DFT results

| Crystal | Case | Theory | Remark | Stable defect charge at EF − EV = 0, with EV that of a-La2O3 [e] | Defect charge state with the Fermi level at the conduction band edge of amorphous La2O3 [e] |
|---|---|---|---|---|---|
| missing O atom near the interface of amorphous La2O3 with amorphous SiO2 | a-La2O3 side, 2.2 Å from interface 2, site with 4 La nearest neighbors | TASK | one site in one model; shallow levels aren't counted; a lower structure may be missing | 2 | 0.00 |